crystal, symmetry, functional, remark, electron band mass [m₀]
Tl6TaNbSe8, P-43m, DFT (PBE), -, 1.22
cesium potassium thallium oxide Cs3KTl4O4, "P1, No. 1", DFT (PBEsol), -, 0.41
Hf4ZrSe10, C2/m, r2SCAN+D3(BJ), doubtful, 0.51
indium gallium gold sulfide InGaAu2S6, "P1, No. 1", DFT (PBE), doubtful, 0.83
SnSi2Ge3C6, "Cm, No. 8", SCAN, -, 0.31
vanadium niobium oxide V3NbO10, "Amm2, No. 38", WC, doubtful, 1.24
ScVAs2Br2, Pm, PBE+D3(BJ), doubtful, 2.06
B8As3PSb4, I-4m2, DFT (PBEsol), -, 0.31